Computed values

Crystal & Symmetry & System & Method & Result \\
\hline
Fe5F12 & C2/m & - & PBE & highest magnetic moment on any atom 3.55 μB; saturation magnetisation μ_0M_s 0.00 T; energy of the lowest non-ferromagnetic order relative to the ferromagnetic state -35 meV per magnetic atom \\
rhombohedral CdNiO3 & R-3, No. 148 & - & r2SCAN & incompressibility 175 GPa \\
orthorhombic Zn2TcO4 & C222_1, No. 20 & - & r2SCAN & density 6.35 g cm⁻³; E_hull (compound itself excluded from the hull) 19 meV/atom; atomisation energy per atom 4.57 eV atom⁻¹ \\
BaLa2O4 & Pnma & - & r²SCAN+rVV10 & density 6.45 g cm⁻³; E_hull (compound itself excluded from the hull) -12 meV/atom; atomisation energy per atom 6.65 eV atom⁻¹ \\
orthorhombic NaSb3O8 & I222, No. 23 & - & r2SCAN & formation energy from the elements -1.49 eV atom⁻¹ \\
CsBaBe4As4 & P4/mmm & - & PBE & density 4.78 g cm⁻³; E_hull (compound itself excluded from the hull) -2 meV/atom; atomisation energy per atom 3.40 eV atom⁻¹; DOS(EF) 0.23 per eV per atom \\
triclinic CsSb3O4Cl2 & P1, No. 1 & - & r²SCANh & volume 27.9 Å³ per atom \\
orthorhombic TaMoC & Pna2_1, No. 33 & spin-unpolarized & r2SCAN & incompressibility 296 GPa \\